Computed values

crystal & symmetry & case & functional & remark & result \\
\hline
PtSTe & - & nanosheet & PBEsol & - & mean distance to the nearest neighbour 2.512 Å; height between the outermost atoms 3.075 Å; lattice constant a 3.545 Å; mean distance from the Pt site to its 6 nearest neighbours 2.570 Å \\
Na3PAs2I2 & Fmm2 & - & PET-OMAD-S (machine-learned potential) & - & bulk modulus 11 GPa \\
SiSn & Imm2 & - & PET-OMat-S (machine-learned potential) & - & volume 27.9 Å³/atom \\
Rb$_2$Sn$_2$O$_3$ & R$\bar{3}$m, No. 166 & - & HSE06@PBE & - & computed smallest direct gap 1.891 eV \\
MnFeSn & P6$_3$/mmc, No. 194 & - & SevenNet-0 (machine-learned potential) & - & formation energy 0.12 eV/atom \\
Ba$_2$ZrSnO$_6$ & Fm$\bar{3}$m, No. 225 & +1.5% uniaxial strain along [111] & rigid-ion Morse (force field) & - & volume 14.5 Å³/atom \\
Cd$_3$In$_2$SiO$_8$ & Cm, No. 8 & +2% biaxial strain in the (100) plane, other dimensions held & PBE & doubtful & energy relative to the unstrained cell 7.009 meV/atom \\
WMo3S8 & Pmm2 & +1% biaxial strain in the (010) plane & PBE+D3(BJ) & doubtful & electron effective mass 0.70 m_e \\